According to PBEsol on r2SCAN+rVV10 geometries, Sn on the Al site at the 180° domain boundary on the (11-20) plane in wurtzite AlN (armchair inversion domain boundary, defect charge state +1, one defect per 107 Å² of wall area, wall kept planar as it moves) (remark: not checked against measurements; uncorrected for its images' field, which can attract the wall) has an energy barrier for the domain wall to step through the defect in the easier direction of 1.766 eV, an energy barrier for the domain wall to step through the defect in the harder direction of 1.766 eV, an overall energy barrier for the domain wall to pass the defect, easier direction of 1.989 eV and an overall migration barrier of the domain wall past the defect in the harder direction of 1.989 eV.